DFT results

Compound	Space group	System	Theory	Remark	Result
ordered Ge<sub>0.5</sub>Sn<sub>0.5</sub>SSe	-	ultrathin sheet, ε<sub>biax</sub> = +2.4% in plane	DFT-r2SCAN	-	IP 6.38 eV
Ba3Ti2SnO9	Cmmm	+2.25% shear strain between [010] and [100]	PBE+U	doubtful	hole eff. mass (directional harmonic avg.) 1.171 m_0
Y2TaNbO8	C222	-	DFT-PBE	-	cell parameter a 5.686 angstrom; b 11.11 angstrom; cell length c 5.685 angstrom; ρ 5.359 g/cm^3; mean nearest-neighbor separation 2.025 angstrom; shortest O nearest-neighbour distance 1.972 angstrom
ordered In<sub>0.4</sub>Ga<sub>0.4</sub>Al<sub>0.2</sub>N	Imm2, no. 44	+2% (001) biaxial strain	DFT-PBEsol	-	electron effective mass m* 0.11 m_0